Q: What does r²SCAN give for FeAl (P4/mmm)?
A: The magnetisation is 0.00 T and the size of the spin polarisation at Fermi level is 0.00 %.

Task: estimate the r2SCAN+U result for iron monoxide (C2/c, no. 15).
Answer: magnetisation 0.00 T and lead of parallel spins over the best other order -26 meV per magnetic atom

Task: estimate the r2SCAN+U+rVV10 result for Mn₂GeI₆ (P-31m, no. 162).
Answer: magnetisation 0.00 T and lead of parallel spins over the best other order -1 meV per magnetic atom

Task: estimate the r²SCAN result for Co2Si (Pnma).
Answer: magnetisation 0.57 T, size of the spin polarisation at Fermi level 29 % and lead of parallel spins over the best other order 16 meV per magnetic atom